Calculated properties

Calculations on CdClI [Cm, #8] (50% unlike-species pairs, Cm ordering) with TASK yield a calculated band gap of 3.73 eV.
With sX-LDA, we obtain for Ag4SnSiS2Te4 [Cm, #8] (+3.6% axial strain along [010] at fixed cross-section) a calculated band gap of 0.57 eV.
With DD-PBE0, we obtain for Tl4WO5 [I4, #79] a calculated band gap of 2.70 eV.
Calculations on CrGaB2O6 [R-3, #148] (magnetic ordering: UUD) with DFT (r2SCAN) yield a calculated band gap of 3.15 eV.
With hybrid DFT (HSE06), we obtain for Ti6AgSe8 [R-3, #148] a calculated band gap of 0.00 eV.
Calculations on SrRu2Ga5 [Immm, #71] (+1.5% shear deformation between [010] and [100]) with hybrid DFT (HSE06) yield a calculated band gap of 0.00 eV.
With RS-DDH, we obtain for Sr2Zr3O8 [C2/m] (at 4 GPa) a calculated band gap of 6.53 eV.
Calculations on Ge3C4 [C2/m, #12] with hybrid DFT (HSE06) yield a calculated band gap of 1.52 eV.
Calculations on TaTiVZrS8 [P2/m, #10] with rev-vdW-DF2 yield a calculated band gap of 0.00 eV.
Calculations on WCu6Ti5 [Cmmm, #65] with DFT (PBEsol) yield a calculated band gap of 0.00 eV.
Calculations on IrPtGe2Si2 [R-3m, #166] with BLYP yield a calculated band gap of 0.00 eV.
With rev-vdW-DF2, we obtain for Ga4Al4Se7S [P3m1, #156] (1.5 GPa) a calculated band gap of 0.97 eV.
With hybrid DFT (HSE06), we obtain for AcRuCoO6 [P312] a calculated band gap of 0.00 eV.
With hybrid DFT (HSE06), we obtain for TiMo [P4/nmm, #129] (in the unit cell of MoW) a calculated band gap of 0.00 eV.
With DFT-LDA, we obtain for HfNb3CN2 [Imm2, #44] a calculated band gap of 0.00 eV.
Calculations on Ti3TaNb2GeSi2 [Amm2] with hybrid DFT (HSE06) yield a calculated band gap of 0.00 eV.
With HSE06+D3(BJ), we obtain for C16H11IO [P1, #1] (1 GPa) a calculated band gap of 2.79 eV.
With PBEsol+SOC, we obtain for NiPtAuZn [P4/mmm, #123] (NM calculation) a calculated band gap of 0.00 eV.
With DFT (PBEsol), we obtain for IrRu7 [Fm-3m, #225] a calculated band gap of 0.00 eV.
Calculations on Sn2PbS3 [I4/mmm] with hybrid DFT (HSE06) yield a calculated band gap of 0.19 eV.
Calculations on D022 tantalum trialuminide with LAK yield a calculated band gap of 0.00 eV. Measurements on TaAl3 (I4/mmm) find a band gap of 0 eV (metallic, no gap).
With SCAN0, we obtain for InGa3P2Sb2 [Cmm2, #35] (P1-type ordering) a calculated band gap of 1.29 eV.
Calculations on Sr3Pb3N2Bi2 [P-3m1, #164] (1 GPa) with DFT (r2SCAN) yield a calculated band gap of 0.00 eV.
Calculations on CuAg3Au3In5 [P3m1, #156] with HSEsol yield a calculated band gap of 0.00 eV.